DFT results

## a-SiO₂ with a surface OH coverage of 4.1 per nm², reaction CCTBA → Co2(CO)5(C6H10)* + CO (CCTBA = dicobalt hexacarbonyl tert-butylacetylene), 1.45 nm² cell
optB88-vdW//r2SCAN+rVV10 results
remark: r2SCAN+rVV10 missed its lab check on barriers; a lower path may exist; one patch of a glass that a learned potential made; the saddle may be that of another motion; the slab has a lower form
activation barrier from the adsorbed state: 1.71 eV
transition-state level, with the zero of energy at the separated reactants: 0.35 eV

## Si(111) with H termination away from the reaction site, reaction GeH4(g) → GeH3* + H* (dissociative adsorption) at two neighbouring top atoms (bare Si and bare Si), 1.15 nm² cell
r2SCAN+rVV10 results
remark: this method missed its lab check on barriers
activation energy from the adsorbed state: 0.09 eV
ΔE‡ measured from the infinitely separated reactants: -0.07 eV
activation energy of the reverse reaction: 2.56 eV